DFT results

| Crystal | Symmetry | Functional | Formation energy per atom [eV atom⁻¹] |
|---|---|---|---|
| Rb2C6I | P-3m1 | r2SCAN | -0.38 |
| Th6Tl2C | Fm-3m | r2SCAN+rVV10 | -0.15 |